Simulation summary

Compound  Space group  Theory  Remark  Net moment [μB/atom]
monoclinic PdPtBi2Sb2  P2_1  r2SCAN  -  0.00
monoclinic VWNi2B2  Cm  r2SCAN  -  0.00
monoclinic Zn38PtGeTe40  Pm  r2SCAN+rVV10  -  0.00
orthorhombic AgSbO3  Pmma  r2SCAN  -  0.00
Zr12Si8SeS3  P-1  r2SCAN  -  0.00
tetragonal CsNi2Ge2  I4/mmm  r2SCAN  -  0.00
rhombohedral Al2Cr3O12  R-3  r2SCAN  -  0.00
orthorhombic LuNi2O5  Pbam  r2SCAN+U  -  0.00
cubic CoRu15Si16  Fm-3m  r2SCAN  -  0.00
NbCo2Zn  Fm-3m  r2SCAN  -  0.00
hexagonal CsZr28Se30  P-6  r2SCAN  the magnetic order is undecided  0.03
monoclinic LiMo3B8  C2/m  r2SCAN  -  0.00